At the DFT-r2SCAN level, phosphorus in an interstitial position (P$_{i}$) in titanium carbide in Fm$\bar{3}$m, cubic (ground-state configuration, P substitutes on the C sublattice and kicks the C atom out, 1 C + 6 Ti nearest neighbours, C atoms displaced from ideal positions) shows a Bader charge on P of -0.65 e and a V$_{Bader}$(P) of 14.6 Å^3.

According to DFT-r2SCAN, phosphorus in an interstitial position (P$_{i}$) in titanium disilicide in Cmcm, orthorhombic (metastable kick-out configuration, P on an Si site with the Si atom pushed out, 3 Si and 4 Ti neighbours, Si relaxed off-lattice, 0.35 Å from nearest ideal Si site) has a Bader charge on P of -1.47 e and a V$_{Bader}$(P) of 17.7 Å^3.

At the DFT-r2SCAN level, an excess P atom in non-crystalline Ni$_{60}$Nb$_{40}$ (initial guess: largest voids, structure relaxed, mean across sites) (remark: a learned potential made the glass) shows a Bader effective charge of P at its stable site, positive for electron loss of -0.96 e, a V$_{Bader}$(P) at the energy minimum of 14.1 Å^3, a magnetic moment of P at rest of 0 Bohr magnetons and a shortest P–X distance (X = any atom), relaxed geometry of 2.14 angstrom.

At the DFT-r2SCAN level, a tin–cadmium defect pair (Sn$_{In}$–Cd$_{In}$) in cubic indium phosphide in F$\bar{4}$3m, cubic (net charge 0 e) shows a q$_{Bader}$(P) for one atom 1.4 Å from the defect center of -0.81 e, an avg. Bader charge (4 P sites, 3.3 Å from defect center) of -0.81 e, an avg. Bader charge (4 In sites, 3.6 Å from defect center) of 0.82 e, an avg. Bader charge (2 P sites, 4.4 Å from defect center) of -0.82 e, an avg. Bader charge (4 In sites, 5.5 Å from defect center) of 0.82 e and a q$_{Bader}$(In) for one atom 6.2 Å from the defect center of 0.82 e.

At the DFT-r2SCAN level, a phosphorus–gallium divacancy (V$_{P}$–V$_{Ga}$) in cubic gallium phosphide (charge 0, atom: P with 4 Ga at 2.31 to 2.41 Å, 3.9 Å from the defect) shows a net Bader charge on P in the ground state of -0.80 e and a Bader charge difference Δq of P (defective minus pristine crystal) of 0.00 e.

At the DFT-r2SCAN level, cleavage through a sheet of P on Ge sites in the (111) plane of Ge in Fd-3m (1.79 P per nm² or 1 per 4 primitive cells of the plane, neutral cell, cut between atomic planes 2.46 Å apart, with P on the relaxed surface after cleaving) shows a Bader charge on P of -0.53 e, a nearest P–Ge separation of 2.404 angstrom, a height of phosphorus relative to the outermost substrate atom of -0.42 angstrom and a local magnetic moment on P of 0.00 Bohr magnetons.